Calculations on Zn₂P₂S₆ (zinc hexathiohypodiphosphate) (space group #12) with an optimally tuned hybrid (PBE-based) yield a tuned share of exact exchange at short range of 28.1 % and a spread of the Wannier function that it's tuned on of 2.18 Å².

Calculations on PbCdTeO₆ (space group #149) with an optimally tuned hybrid (PBE-based) yield a tuned share of exact exchange at short range of 22.2 % and a spread of the Wannier function that it's tuned on of 0.89 Å².

Calculations on Li₃InO₃ (space group #148) with an optimally tuned hybrid (PBE-based) yield a tuned share of exact exchange at short range of 27.2 % and a spread of the Wannier function that it's tuned on of 0.96 Å².

With an optimally tuned hybrid (PBE-based), we obtain for Ac₃SbSe₃ (space group #5) a tuned share of exact exchange at short range of 21.8 % and a spread of the Wannier function that it's tuned on of 4.90 Å².

With an optimally tuned hybrid (PBE-based), we obtain for PbI₂ (plumbous iodide) (space group #164) a tuned share of exact exchange at short range of 34.6 % and a spread of the Wannier function that it's tuned on of 3.51 Å².

With an optimally tuned hybrid (PBE-based), we obtain for NbS2I2 (space group P-1) a tuned share of exact exchange at short range of 8.5 % and a spread of the Wannier function that it's tuned on of 3.26 Å².

Calculations on Ba2Bi2O5 (space group P21/c) with an optimally tuned hybrid (PBE-based) yield a tuned share of exact exchange at short range of 18.7 % and a spread of the Wannier function that it's tuned on of 1.38 Å².